With r²SCAN+U, we obtain for MnLi₃AsO₆ [C2, #5] a net spin moment of 0.00 μB/atom.

With DFT (r2SCAN), we obtain for CoHf₃ [Imm2, #44] a mean atoms-in-molecules (AIM) charge on Hf of 0.60 e and a mean atoms-in-molecules (AIM) charge on Co of -1.81 e.

Calculations on LuLiCs₂As₂ [Ibam, #72] with r²SCAN+rVV10 shifted to the HSE06 gap yield a long-wavelength index of refraction of 2.48, an electronic contribution to the dielectric constant of 6.16, a real refractive index (589 nm) of 2.84, a birefringence in the long-wavelength limit of 0.128, a refractive-index anisotropy at 589 nm of 0.233 and a direct-transition absorption onset at α = 1 × 10⁴ cm⁻¹ of 2.37 eV.

Calculations on GeSbS [C2/m, #12] with r²SCAN+rVV10 yield a Ge–S nearest-neighbor distance of 2.23 angstrom and a Ge–Sb nearest-neighbor distance of 2.68 angstrom.

Calculations on InCo₄CuSe₈ [F4̄3m, #216] with DFT (r2SCAN) yield an electron occupation of the 3d subshell per copper atom of 9.7, a band center ε_3d − E_VBM of occupied Cu states of -2.17 eV, an electron occupation of the 3d subshell per cobalt atom of 7.7, a band center ε_3d − E_VBM of occupied Co states of -1.76 eV, an electron occupation of the 5s subshell per indium atom of 1.0 and a band center ε_5s − E_VBM of occupied In states of -7.00 eV.

With DFT (r2SCAN), we obtain for Sc4Ga5Al [P4/m] an interband part of Im ε(ω) at a photon energy of 3 eV of 13 and an interband part of Im ε(ω) at a photon energy of 5 eV of 11.

Calculations on In₁₂ScLa₃ [P4/mmm, #123] with DFT (r2SCAN) yield a real relative permittivity (n² − k²) at 633 nm of -18 and an imaginary part of the dielectric function at 633 nm of 23.

With DFT (r2SCAN), we obtain for HfSrAs₂ [R3̄m, #166] a N(EF) with SOC of 0.10 per eV per atom.

With DFT (r2SCAN), we obtain for Pd₅Sc₄Ca [P4/mmm, #123] a width of the hyperbolic frequency range of 0.00 eV and an average interband ε₂ between 800 and 2500 nm of 28.

Experimentally, Pt (Fm-3m) has a C11 of 346.7 GPa (fcc, 298 K), a C12 of 251 GPa (cubic, single crystal, 298 K) and a C44 of 77 GPa (fcc). Calculations on Pt [Fm-3m] with DFT (r2SCAN) yield a second-order elastic constant C11 of 329 GPa, a second-order elastic constant C12 of 243 GPa and a second-order elastic constant C44 of 55.3 GPa.

Calculations on GaIn₂MgSr [I4̄m2, #119] with DFT (r2SCAN) yield a formation energy from the elements of -0.40 eV per atom.

Calculations on ZnCuSc [P6̄2m, #189] with DFT (r2SCAN) yield a Sc 3d contribution to N(EF) in states per eV per Sc atom of 1.08, a Cu 3d contribution to N(EF) in states per eV per Cu atom of 0.087 and a Zn 3d contribution to N(EF) in states per eV per Zn atom of 0.010.